crystal; symmetry; case; method; remark; result
beta-silicon nitride; -; platinum interstitial (Pt_{i}), total magnetic moment 0 μB for q = +2 and 1 μB for q = +1; HISS; the spin is unsure; "mass-weighted displacement ΔQ between the charge states (+2/+1) 1.69 amu^½ Å; largest displacement of an atom between the charge states (+2/+1) 0.19 Å"
wurtzite GaN; P63mc; Sr on Ga's site, net spin 1 μB at charge 0 and 0 μB at charge -1; DD-r2SCAN; -; "mass-weighted displacement ΔQ between the charge states (0/-1) 2.39 amu^½ Å; largest displacement of an atom between the charge states (0/-1) 0.15 Å"
monoclinic HfO2; P21/c; Cr on Hf's site, net spin 2 μB at charge 0 and 3 μB at charge -1; HISS; -; "mass-weighted displacement ΔQ between the charge states (0/-1) 2.13 amu^½ Å; largest displacement of an atom between the charge states (0/-1) 0.13 Å"
a-HfO2/a-InGaZnO4 interface with a nearby oxygen vacancy; -; layer: amorphous HfO2, distance from interface 2: 1.8 Å, bonded atoms: 3 Hf; HSE06; "one site in one model; one charge is only metastable; the defect moves or rebonds away from this site; the carrier is trapped on other atoms nearby; not converged with the cell's size; a lower structure may be missing; this method missed its lab check; includes rebonding"; mass-weighted displacement ΔQ between the charge states (+2/0) 29.5 amu^½ Å
diamond cubic silicon; Fd-3m, #227; substitutional tellurium atom adjacent to a substitutional gold atom (TeSi–AuSi), total magnetic moment 1 μB for q = 0 and 0 μB for q = -1; HSE06; -; "mass-weighted displacement ΔQ between the charge states (0/-1) 2.36 amu^½ Å; largest displacement of an atom between the charge states (0/-1) 0.11 Å"
4H-SiC; P63mc; O on C's site, on the hexagonal site of C, net spin 0 μB at charge +2 and 1 μB at charge +1; DD-r2SCAN; -; "mass-weighted displacement ΔQ between the charge states (+2/+1) 2.37 amu^½ Å; largest displacement of an atom between the charge states (+2/+1) 0.47 Å"
zinc-blende SiGe; -; platinum substitutional on silicon (PtSi), ordered-alloy cell, N↑ − N↓ equivalent to 1 μB with defect charge -1 and 0 μB with defect charge -2; HSE06; "the same atoms are lower as another defect; the spin is unsure"; "mass-weighted displacement ΔQ between the charge states (-1/-2) 3.38 amu^½ Å; largest displacement of an atom between the charge states (-1/-2) 0.17 Å"
regular Si-Si bonding site near the interface of Si(001) with Si4O5N2; -; site bonded to 1 O + 3 Si, 1.0 Å into Si from interface 1; HSE06; "one site in one model; one charge is only metastable; this method missed its lab check; includes rebonding"; mass-weighted displacement ΔQ between the charge states (+2/0) 7.1 amu^½ Å